Simulation summary

[DFT (r2SCAN)] Al3VZr2 (R-3m, #166): mean energy of a set of vacancies = 2.70 eV
[DFT (r2SCAN)] Zr4ON3 (Pm-3m): volume = 12 Å³ per atom
[r²SCAN+rVV10] (010)-oriented ordered Hg0.25Zn0.75S surface (Pmn2_1, #31): semilocal electron affinity = 4.39 eV, semilocal ionisation energy = 6.14 eV
[hybrid DFT (HSE06)] Sc4LiNa2RbO8 (R-3m, #166): formation energy = -2.9 eV per atom
[hybrid DFT (HSE06)] Sn2TiO6 (P4_2/mnm, #136): computed least direct gap = 3.58 eV, density = 6.15 g/cm³, energy above competing phases = 39 meV/atom
[DFT (r2SCAN)] Au3Y (Pmmn, #59): bulk modulus = 112 GPa
[DFT (r2SCAN)] NiCa16S15 (Im-3m, #229): magnetic moment = 0.0 μB per atom
[DFT (r2SCAN)] LuNaCs2H6 (Fm-3m, #225): density = 4.09 g/cm³, cohesive energy = 2.47 eV/atom
[r²SCAN+rVV10] Ga7Se10 (R32, #155): computed band gap = 2.0 eV
[DFT (r2SCAN)] Rb3Bi2P3O12 (C2/c, #15): bulk modulus = 51 GPa
[DFT (PBEsol)] Hf2PdTe2 (I4/mmm, #139): volume = 22 Å³ per atom
[HSE06+D3] BeCu2SiTe4 (I-42m, #121): volume = 24 Å³ per atom
[r²SCAN+U] Mn3Si2O25P6 (P-31c, #163): density = 2.87 g/cm³, energy above competing phases = 10 meV/atom
[hybrid DFT (HSE06)] BiAg2IF4 (Pnma, #62): formation energy = -1.6 eV per atom
[DFT (r2SCAN)] Ti2CsAs2O (Amm2, #38) (remark: the magnetic order is undecided): magnetic moment = 0.1 μB per atom
[r²SCAN+U] SrLaMnSbO6 (Pc): bulk modulus = 143 GPa
[DFT (r2SCAN)] Tl4ScIn3S8 (Cc): density = 5.35 g/cm³, energy above competing phases = 52 meV/atom, cohesive energy = 3.57 eV/atom
[DFT (r2SCAN)] Ga5ZnIr6 (Immm, #71): volume = 14 Å³ per atom
[hybrid DFT (HSE06)] MoSb2O6(SO4)2 (R-3): computed band gap = 3.5 eV
[DFT (r2SCAN)] HoWO4Cl (C2/m), (001) surface, another cut: surface energy = 0.5 J/m²
[hybrid DFT (HSE06)] MgBaO2 (P3_121, #152): computed least direct gap = 4.82 eV, computed band gap with spin-orbit coupling = 4.70 eV
[DFT (r2SCAN)] TiZr11Ge2N4Te2 (Pmm2, #25): magnetic moment = 0.0 μB per atom
[DFT (r2SCAN)] Ni6Sm4Si6I (P-4m2, #115): density = 6.72 g/cm³, energy above competing phases = 19 meV/atom, states at Fermi level = 0.47 per eV per atom
[r²SCAN+U] Cr22KS36 (P-1, #2) (remark: the magnetic order is undecided): magnetic moment = 1.0 μB per atom